Computed values

## Al₈Mo₃ (C2/m), molybdenum antisite on the aluminum site paired with aluminum interstitial, lowest-energy structure identified, lattice parameter β = 101°
RPBE + dilute-defect thermodynamics with r²SCAN vibrations results
remark: not checked against measurements
log10 of the equilibrium defect site fraction (per lattice site) at 400 °C, on-stoichiometry: -34.0
base-10 logarithm of the equilibrium number of defects per lattice site at 400 °C in off-stoichiometric material with 0.2 at.% excess aluminum: -41.1
base-10 logarithm of the equilibrium number of defects per lattice site at 400 °C in off-stoichiometric material with 0.2 at.% excess molybdenum: -27.7